Calculated properties

* P-3m1 Sb2Te(0001) on Pm-3m Sr3BiN(100), fit 2: r2SCAN+rVV10 with HSE06 band edges (remark: this method failed a lab check: a barrier's change between two metals on one substrate) electron barrier height 0.741 eV
* titanium trialuminide (001) contact on silver tetrafluoroaurate (100): r2SCAN+rVV10 with HSE06 band edges (remark: this method failed a lab check: a barrier's change between two metals on one substrate) electron barrier height 0.477 eV, hole barrier height 1.82 eV
* YPd3(100)/zinc silicon arsenide (110) interface, lattice match 2: r2SCAN+rVV10 minimum distance across the interface d_min 2.28 Å, dipole-induced potential shift at the interface 0.205 eV
* ScNi2In (Fm-3m): r²SCAN formation enthalpy -0.46 eV atom⁻¹